First-principles data

caesium metavanadate (010) (space group Pbcm), slab thickness = 6.1 Å by HSE06 -> calculated min. direct gap 4.669 eV
VWMoRu (space group F4̄3m), neutral missing W atom, relative to the pure elements, supercell of 32 atoms by HSE06 (remark: doubtful: it includes the strain energy of another functional's geometry) -> defect formation enthalpy ΔHf 1.2 eV
CsGdTe₄ (space group P4/nbm), neutral missing Gd atom, 24-atom supercell by HSE06 (remark: doubtful) -> maximum site-projected spin moment 6.891 Bohr magnetons
Ga3AlPAs3 (space group Pmm2), neutral Ga-on-P antisite, 32-atom cell by BLYP (remark: doubtful) -> cell spin magnetic moment 0.294 Bohr magnetons, maximum site-projected spin moment 0.078 Bohr magnetons
SrMg₉Ag₂ (space group P6/mmm), In replacing Ag, 1-in-12 replacement by PET-OMat-S (machine-learned potential) -> ΔE_sub 0.2 eV
InAl₃P₂Sb₂ (112̄0) (space group R3m), slab thickness = 6.3 Å by PBEsol -> ionization potential (IP) 5.1 eV
K₂HgTe₂ (010) (space group C2/m), slab thickness = 10.6 Å by r2SCAN -> surface energy per unit area 0.1 J/m2
Yb₄Rh₇Sb₆ (space group Im3̄m), In replacing Sb, 1-in-24 replacement by MACE-MPA-0 (machine-learned potential) -> ΔE_sub 0.8 eV
CoWP2 (space group P63/mmc), (11-20) surface, 4.9 Å film by LDA -> calculated bandgap 0.0 eV
Ta₂Nb₅Rh (space group I4/mmm) by PBEsol -> density of electronic states g(E) within roughly 0.4 eV on either side of the Fermi level 0.821 states/eV per atom
Pt₃In₂ (space group P6₃/mmc), Ag replacing Pt, 1-in-24 replacement by PET-OMat-S (machine-learned potential) -> ΔE_sub 0.7 eV
ordered Hg₀.₄Zn₀.₆Se (space group Cm), neutral Zn antisite on the Hg site, relative to the pure elements, supercell of 30 atoms by LDA (remark: doubtful: it includes the strain energy of another functional's geometry) -> defect formation enthalpy ΔHf -0.6 eV
NaLiTe (space group P4/nmm) by r2SCAN+rVV10 -> formation enthalpy -1.2 eV/atom
AgSnSiGeTe₄ (space group P2/m) by PBEsol -> V/N 26 A^3/atom
413 MAX phase Ti₄AlN₃, S replacing N (site 2 of 2), 16.7% S doping by HSE06 (remark: doubtful) -> cell spin magnetic moment 0.440 Bohr magnetons, maximum site-projected spin moment 0.265 Bohr magnetons
SrAgTeF (100) (space group P4/nmm), slab thickness = 6.4 Å by LDA (remark: doubtful: it includes the strain energy of another functional's geometry) -> surface energy per unit area 0.8 J/m2